DFT results

LaNi2B2 (I4/mmm), (112) surface, no spin; r2SCAN meta-GGA; work function Φ 3.5 eV
Ge–35% Si alloy with gallium doping of 10^19.4 cm⁻³, grown at 850 °C under a hydrogen partial pressure of 10^−1.5 bar and post-annealed at 650 °C; HSE (25% exact exchange in Si, 33% in Ge) defect energies with mass action; log10 of the free hole concentration p in cm⁻³ 19.40; solute supersaturation Δμ -0.503 eV
crystal of GaSb with zinc doping of 10^19.9 per cm³, thermally annealed at 400 °C following 700 °C growth at anion share 0.65 under hydrogen at 10^−1 bar; VASP (PBEsol with hybrid band edges); log10 of the free hole concentration p in cm⁻³ 19.90; acceptor level above the valence band maximum 0.0107 eV; solute supersaturation Δμ -0.277 eV
beryllium-doped AlAs containing 40 mol% GaAs, with a dopant concentration of 10^18.43 cm⁻³, grown at 900 °C and anion share 0.8; VASP (PBEsol with hybrid band edges); log10 of the free hole concentration p in cm⁻³ 18.21; solute supersaturation Δμ -0.596 eV